revTPSS gives CaGeP₂O₈ (space group C2/m) (cell parameters taken from SrGeP₂O₈) a computed smallest direct gap of 4.590 eV. DFT-PBEsol gives RbIrSe₂ (space group R3m) (remark: without LO-TO splitting) a highest zone-center phonon of 218 cm-1. DFT-r2SCAN predicts that LaPbSbO₆ (space group P312) has an electron effective mass of 0.51 m_e. DFT-PBEsol predicts that Be₃Zn₂SeTe₄ (space group R3m) has a hole mass (harmonic mean over directions) of 0.316 m_e.